Calculated properties

thermal Ru ALD on Ru(0001) using Ru(C6H6)(chd) followed by CH3CH2OH (doses: 10 Pa for 2 s then 100 Pa for 10 s, with 5 s purges, chd: 1,3-cyclohexadiene) was studied in a mean-field microkinetic model on r2SCAN+rVV10//rev-vdW-DF2 (worse than guessing on published processes) (remark: this model missed its lab check; the model has no sink for the precursor's carbon, so any that stays limits growth; no growth of Ru, with solid C favoured; that may be false, as this functional puts deposition too far uphill; not yet steady), where its net Ru loading per cycle at T = 100 °C equals 0.012 atoms/nm².